DFT results

PBEsol gives a (010) slab of Y2HfGeO7 in Cm (d_slab = 4.6 Å) a mean nearest-neighbor separation of 1.900 Å, a slab thickness d between the centres of the outermost atoms of 3.348 Å and a shortest interatomic distance of 1.735 Å.